{"formula": "hexagonal MnCoGe", "case": "under uniaxial strain of -1.5% in the [11-20] direction", "xc": "SevenNet-0 (machine-learned potential)", "atomic volume [Å^3/atom]": 12.3}
{"formula": "Na2ScO6Cl", "sg": "R-3, #148", "xc": "GGA-PBEsol", "atomic volume [Å^3/atom]": 10.0}